r2SCAN+rVV10 gives the band of the rock of NH2 bonded to N and Ru (mixed with the twist of NH2 bonded to N and Ru; one mode per cell) at the reacting site after the step O-Ru(EtCp)* + N2H4 → O-Ru(NHNH2)* + EtCpH (earlier: Ru(EtCp)(dmpd) binds at O-H and loses dmpd as Hdmpd; dmpd = 2,4-dimethylpentadienyl) on OH-terminated α-cristobalite SiO2(101) with 4.9 single Si-OH groups per nm² (1.6 nm² per periodic cell) (remark: such values missed their lab check in r2SCAN+rVV10; the product may have lower forms; less sure, as it couples to atoms that were held) a harmonic normal-mode frequency of 659 cm⁻¹ and a ν̃_harm with H replaced by ²H of 486 cm⁻¹.